We ran DFT (LDA) on zinc-blende ZnS (space group F-43m) (+1% biaxial strain in the (111) plane, other dimensions held) and found that its strain energy is 2.406 meV/atom and its mean in-plane normal stress in the tension-positive convention is 2.005 GPa.
When orthorhombic In2Ga2SeTe3 (space group Fmm2, no. 42) (biaxially strained by -2.25% in the (001) plane, cell otherwise fixed) is calculated with PET-OMAD-S+D3(BJ) (machine-learned potential), the strain energy is 8.685 meV/atom and the mean in-plane normal stress in the tension-positive convention is -2.590 GPa.
We ran Tersoff (force field) on 3C-SiC ((001)-plane biaxial strain: +1%) and found that its strain energy is 3.032 meV/atom and its mean in-plane normal stress in the tension-positive convention is 4.748 GPa.
When rhombohedral ScInAl2O6 (space group R3, no. 146) ((10-10)-plane biaxial strain: -1%) is calculated with SevenNet-0 (machine-learned potential), the strain energy is 1.851 meV/atom and the mean in-plane normal stress in the tension-positive convention is -2.904 GPa.